the gas-phase abstraction SiH(N(CH3)2)3 + OH → Si(N(CH3)2)3 + H2O was studied in r²SCAN-D4//ωB97X-D3(BJ) (remark: the same calculation in ωB97M-V missed its lab check on activation energies), where its activation enthalpy ΔH‡ at 298 K for the doublet pathway from isolated reactants equals -35.1 kJ mol⁻¹. Within GGA-PBEsol, Al_Ti in the TiN(001)/m-HfO₂(010)/TiN(001) stack (at interface 1, in the electrode monolayer next to the oxide, with 5 N–defect and 1 O–defect bonds, 9.4×10¹³ cm⁻²) (remark: one site in one model) is found to have a Bader partial charge of Al of 2.48 e. Within PBE0-D3(BJ), the gas-phase reaction Te(OEt)2 → Te(OH)(OEt) + C2H4 (remark: not checked against measurements) is found to have a molar enthalpy of reaction, Δ_rH_m, at 298 K of 75.7 kJ mol⁻¹ and a reaction entropy at 298 K and 1 bar of 170 J/(mol K). Within r²SCAN-D4//ωB97X-D3(BJ), the gas-phase dissociative ionization e⁻ + InMePh → InPh + CH3⁺ + 2 e⁻ (remark: not checked against measurements) is found to have a thermodynamic threshold (T = 0 K) of 11.20 eV. The reaction Si-CH3 + HCl → Si-Cl + CH4 of one molecule with one Si-CH3 bond in amorphous carbon-doped silicon oxide (SiCOH) with a methyl/Si molar ratio of one third (represented by Si₃₀C₁₀O₅₅H₃₀) (at the top of the barrier for cleaving one typical 1.83 Å bond between the attacked Si center with 3 O and 1 C ligands and a leaving C connected to 3 H and 1 Si at 109, 111 and 112 degrees to that bond) was studied in r²SCAN+rVV10 (remark: the glass is a bond-switching model), where its Bader charge on Si at the site of attack equals 3.17 e, its Bader charge of the leaving carbon equals -0.46 e, its Bader charge q of the Cl from the incoming molecule equals -0.69 e and its AIM charge on the hydrogen atom being transferred equals 0.10 e. polar orthorhombic (Pca21) HfO2 with Ca on 3.12% of the cation sites and compensating vacancies on 1.56% of the O sites ((001) film at 0% biaxial strain, one quasi-random Hf31CaO63 cell, lowest unconstrained path found for polarization reversal in 32 formula units) was studied in r²SCAN+rVV10 (remark: not checked against measurements; the path passes a structure below both polar states), where its barrier height for polarization switching equals 35.8 meV per formula unit. Within r²SCAN+rVV10, the reaction NH2* → NH2(g) (desorption of a radical) at a surface Si atom on otherwise hydrogen-covered 4H-SiC(112̄0) (C-H at a neighbouring site, 1.07 nm² periodic surface cell) (remark: not checked against measurements) is found to have a calculated desorption energy of 4.46 eV. the I⁻ + BCl₂⁺ ion-pair channel of gas-phase BCl₂I under electron impact was studied in B2GP-PLYP-D3(BJ)//ωB97X-D3(BJ) (remark: not checked against measurements), where its thermodynamic threshold (T = 0 K) equals 7.77 eV. Within r²SCAN+rVV10//rev-vdW-DF2, the reaction Ta((CH3)3CNH)(NH2)* → Ta((CH3)3CNH)(NH)* + H* on N-terminated ε-TaN(10-11) (remark: this method puts whole depositions too far uphill) is found to have a ΔrE for separately adsorbed species of -1.00 eV. an isolated pair of neutral Co and Te atoms (lowest electronic state found, relative to the separate atoms) was studied in scalar-relativistic MP2 (remark: not checked against measurements), where its pair potential V(r) at r = 0.3 Å equals 8729.8 eV, its pair potential V(r) at r = 0.9 Å equals 253.9 eV, its pair potential V(r) at r = 1 Å equals 158.3 eV, its pair potential V(r) at r = 1.1 Å equals 97.08 eV, its pair potential V(r) at r = 1.2 Å equals 59.57 eV and its pair potential V(r) at r = 1.3 Å equals 38.51 eV. Within transition-state theory on ωB97M-V//r²SCAN+rVV10, the etch step (*Si)SiF3 + HF(g) → *SiH + SiF4(g) (HF breaking the last Si-Si back bond; once the site has reacted with 2 HF) on Si0.5Ge0.5(100)-(2×1), with one H on each dimer atom (at a site where one Si atom starts bonded to F at 1.58, F at 1.59, F at 1.59, Si at 2.33 Å, 1.22 nm² cell) (remark: r2SCAN+rVV10 missed its lab check on barriers; one random arrangement of the alloy) is found to have a common logarithm of the reaction frequency per free site in s⁻¹ at 25 °C, gas supplied at 1 Torr of -20.6, a common logarithm of the reaction frequency per free site in s⁻¹ at 250 °C, gas supplied at 1 Torr of -10.7, a common logarithm of the reaction frequency per free site in s⁻¹ at 600 °C, gas supplied at 1 Torr of -5.3, a log10 of the kinetic constant in s⁻¹ for the adsorbed molecule passing over the barrier at 25 °C of -15.2 and a log10 of the kinetic constant in s⁻¹ for the adsorbed molecule passing over the barrier at 250 °C of -3.7. Within HSE06 ΔSCF on r²SCAN geometries, the S–H complex (S_O–Hᵢ) in monoclinic hafnium oxide (charge -1, on the O site with 3 Hf at 2.04 to 2.14 Å, atom: S with 5 Hf at 2.38 to 3.14 Å and 9 O at 2.62 to 3.07 Å, part of the defect) (remark: such values missed their lab check, which had only other elements) is found to have a S 2p XPS chemical shift vs. S on the O site (q = 0) of -0.21 eV.